CHGNet 0.3.0 (machine-learned potential) predicts that InGaN2 (space group R3m) has a min. optical phonon freq. at Γ (imag. as negative) of 85.25 cm⁻¹.